{"compound": "zinc-blende gallium(III) arsenide", "system": "substitutional Cr on the Ga site, charge -1, spin 2, about Cs symmetry, nucleus: As with 3 Ga at 2.41 to 2.44 Å and 1 Cr at 2.49 Å, 2.49 Å from the atom with the most spin, mean of 2 alike", "method": "r2SCAN on HSE06 geometries", "remark": "the isotropic part lacks core polarization; in a test radical the isotropic part was over 25% off the all-electron value", "⁷⁵As isotropic hfcc [MHz]": -22.8, "⁷⁵As anisotropic HFCC (A∥ − A_iso)/2 [MHz]": -4.35}